| Crystal | Space group | System | Functional | Remark | Result |
|---|---|---|---|---|---|
| beta-Si₃N₄ | - | substitutional rhenium impurity at the silicon site (ReSi), net magnetization 2 μB (q = -5), 1 μB (q = -6) | r2SCAN meta-GGA | an unsure charge correction; such values missed their lab check | Franck–Condon shift dFC in charge state -5, from the geometry of charge state -6 0.71 eV; electron–phonon coupling strength (Huang–Rhys factor) in charge state -5, from the geometry of charge state -6 13; effective phonon energy at charge -5, -5/-6 configuration coordinate 45 meV; Franck–Condon shift dFC in charge state -6, from the geometry of charge state -5 0.77 eV; electron–phonon coupling strength (Huang–Rhys factor) in charge state -6, from the geometry of charge state -5 14; effective phonon energy at charge -6, -5/-6 configuration coordinate 46 meV |
| Si | - | carbon-vacancy complex (VSi–CSi), net magnetization 0 μB (q = 0), 1 μB (q = -1) | DD-r2SCAN | the spin is unsure; may be a broken-symmetry spin state; such values missed their lab check | Franck–Condon shift dFC in charge state 0, from the geometry of charge state -1 0.11 eV; electron–phonon coupling strength (Huang–Rhys factor) in charge state 0, from the geometry of charge state -1 3.2; effective phonon energy at charge 0, 0/-1 configuration coordinate 34 meV; Franck–Condon shift dFC in charge state -1, from the geometry of charge state 0 0.11 eV; electron–phonon coupling strength (Huang–Rhys factor) in charge state -1, from the geometry of charge state 0 3.2; effective phonon energy at charge -1, 0/-1 configuration coordinate 35 meV |
| baddeleyite-type HfO₂ | - | hafnium-site vacancy (VHf), μ_tot(q = -2) = 0 μB, μ_tot(q = -3) = 1 μB, q = -2 in a metastable atomic configuration | r2SCAN meta-GGA | one charge is never the lowest (negative U); such values missed their lab check | Franck–Condon shift dFC in charge state -3, from the geometry of charge state -2 4.19 eV |
| 4H-SiC | - | vacancy–boron defect pair (VC–BSi), hk pair with h on the C sublattice and k on the Si sublattice, net magnetic moment 1 μB when the charge is 0 and 0 μB when it is -1 | HSE06 hybrid DFT | such values missed their lab check | Franck–Condon shift dFC in charge state 0, from the geometry of charge state -1 0.50 eV; electron–phonon coupling strength (Huang–Rhys factor) in charge state 0, from the geometry of charge state -1 13; effective phonon energy at charge 0, 0/-1 configuration coordinate 33 meV; Franck–Condon shift dFC in charge state -1, from the geometry of charge state 0 0.37 eV; electron–phonon coupling strength (Huang–Rhys factor) in charge state -1, from the geometry of charge state 0 8.9; effective phonon energy at charge -1, 0/-1 configuration coordinate 35 meV |
| alpha-quartz SiO₂ | P3₂21, No. 154 | hydrogen–gallium defect pair (Hᵢ–Ga_Si), μ_tot(q = -1) = 1 μB, μ_tot(q = -2) = 0 μB, q = -2 in a metastable atomic configuration | r2SCAN meta-GGA | it has rearranged away from the named sites; one charge is never the lowest (negative U); the pair isn't bound at some charges; such values missed their lab check | Franck–Condon shift dFC in charge state -1, from the geometry of charge state -2 2.20 eV; electron–phonon coupling strength (Huang–Rhys factor) in charge state -1, from the geometry of charge state -2 99; effective phonon energy at charge -1, -1/-2 configuration coordinate 20 meV; Franck–Condon shift dFC in charge state -2, from the geometry of charge state -1 1.81 eV; electron–phonon coupling strength (Huang–Rhys factor) in charge state -2, from the geometry of charge state -1 56; effective phonon energy at charge -2, -1/-2 configuration coordinate 28 meV |
| corundum (Al₂O₃) | - | oxygen self-interstitial (Oᵢ), net magnetization 1 μB (q = -1), 0 μB (q = -2) | HISS | one charge is never the lowest (negative U); such values missed their lab check | Franck–Condon shift dFC in charge state -1, from the geometry of charge state -2 3.00 eV; electron–phonon coupling strength (Huang–Rhys factor) in charge state -1, from the geometry of charge state -2 61; effective phonon energy at charge -1, -1/-2 configuration coordinate 46 meV; Franck–Condon shift dFC in charge state -2, from the geometry of charge state -1 3.21 eV; electron–phonon coupling strength (Huang–Rhys factor) in charge state -2, from the geometry of charge state -1 59; effective phonon energy at charge -2, -1/-2 configuration coordinate 51 meV |
| GaN | - | interstitial gold (Auᵢ), μ_tot(q = +1) = 0 μB, μ_tot(q = 0) = 1 μB, q = +1 in a metastable atomic configuration | r2SCAN meta-GGA | such values missed their lab check | Franck–Condon shift dFC in charge state +1, from the geometry of charge state 0 0.82 eV |
| ZnGaInO₄ | P2/m, No. 10 | vacancy–lithium defect pair (VO–LiZn), ordered cation arrangement, O site bonded to 3 In and 1 Zn at 2.12 Å on average, net magnetization 1 μB (q = 0), 0 μB (q = -1) | HSE06 hybrid DFT | one charge is never the lowest (negative U); such values missed their lab check | Franck–Condon shift dFC in charge state 0, from the geometry of charge state -1 0.98 eV; electron–phonon coupling strength (Huang–Rhys factor) in charge state 0, from the geometry of charge state -1 40; effective phonon energy at charge 0, 0/-1 configuration coordinate 20 meV; Franck–Condon shift dFC in charge state -1, from the geometry of charge state 0 0.77 eV; electron–phonon coupling strength (Huang–Rhys factor) in charge state -1, from the geometry of charge state 0 28; effective phonon energy at charge -1, 0/-1 configuration coordinate 21 meV |